Computed values

a-GaZnO (Ga:Zn = 1:1), Zn atom (bonded to 3 O; 3.96 Å from the defect) at an O vacancy (charge +2; the missing O was bonded to 2 Ga and 1 Zn; nearest metals Ga at 2.7 Å, Ga at 3.2 Å, Ga at 3.3 Å, Zn at 3.4 Å and Ga at 3.5 Å) / r2SCAN (remark: such values missed their lab check; a learned potential made the glass; includes a lasting rearrangement of the glass) / electric quadrupole interaction constant C_Q(⁶⁷Zn) 48.1 MHz / asymmetry parameter η of the electric field gradient tensor 0.83
a-GaZnO (Ga:Zn = 1:5), Zn atom (bonded to 4 O at 1.95 to 2.08 Å) (the higher in coupling of 2 such), defect-free, quenched sample 5 / r2SCAN with semicore states (remark: such values missed their lab check; a learned potential made the glass) / electric quadrupole interaction constant C_Q(⁶⁷Zn) 19.8 MHz
a-InZnO (In:Zn = 1:2), Zn atom (bonded to 4 O at 1.95 to 2.01 Å), defect-free, quenched sample 3 / r2SCAN with semicore states (remark: such values missed their lab check; a learned potential made the glass) / electric quadrupole interaction constant C_Q(⁶⁷Zn) 19.0 MHz
a-GaZnO (Ga:Zn = 1:2), Zn atom (bonded to 4 O; 2.89 Å from the defect) at interstitial H (charge +1; as a hydroxyl; nearest metals Zn at 2.5 Å, Ga at 2.5 Å, Zn at 2.6 Å, Zn at 2.9 Å and Zn at 3.1 Å) / LAK on r2SCAN geometries (remark: such values missed their lab check; a learned potential made the glass; the sign means little, as η is near 1) / electric quadrupole interaction constant C_Q(⁶⁷Zn) -22.7 MHz
a-InZnO (In:Zn = 1:3), Zn atom (bonded to 4 O; 3.82 Å from the defect) at an O vacancy (charge 0; the missing O was bonded to 2 In and 1 Zn; nearest metals Zn at 1.2 Å, In at 1.9 Å, In at 2.1 Å, Zn at 3.2 Å and Zn at 3.4 Å) / LAK on r2SCAN geometries (remark: such values missed their lab check; a learned potential made the glass) / electric quadrupole interaction constant C_Q(⁶⁷Zn) 30.1 MHz